DFT results

Formula	Space group	Theory	Remark	net magnetization [μ_B/atom]
NaPrTe₂	#227	r2SCAN+rVV10	4f moments left out	0.00
RhIrIn₂	#225	r2SCAN	-	0.00
Ba5Dy8Zn4O21	I4/m	PBE0	4f moments left out	0.00
Ti₄Ni₂As₃	#11	r2SCAN+rVV10	-	0.00